Calculated properties

We ran r2SCAN on HSE06 geometries on Pt at the Si position in beta-silicon nitride (charge -3, spin 1/2, about C1 symmetry, nucleus: N with 3 Si at 1.72 to 1.77 Å, 3.13 Å from the atom with the most spin) (remark: in a test radical the isotropic part was over 25% off the all-electron value) and found that its ¹⁴N isotropic hyperfine coupling constant is 8.35 MHz and its ¹⁴N anisotropic hyperfine constant b (A∥ = a + 2b) is 1.79 MHz.